First-principles data

Formula; Symmetry; Method; Density of electronic states g(E) within roughly 0.2 eV on either side of the Fermi level [states/eV per atom]
Sn; P63/mmc; TPSS; 0.042